Calculated properties

HSE06 hybrid DFT run on CuAuCdGeS₃Te (#1) finished: cell parameter a = 5.777 Å, lattice constant b = 5.801 Å, cell length c = 6.846 Å, density = 5.944 g/cm^3, mean nearest-neighbor separation = 2.364 Å, minimum distance from Cu to its nearest neighbors = 2.310 Å
r2SCAN meta-GGA run on In5As3SO2 (Pmm2) finished: cell parameter a = 3.966 Å, lattice constant b = 12.54 Å, cell length c = 5.810 Å, density = 4.957 g/cm^3, mean nearest-neighbor separation = 2.321 Å, minimum distance from As to its nearest neighbors = 2.574 Å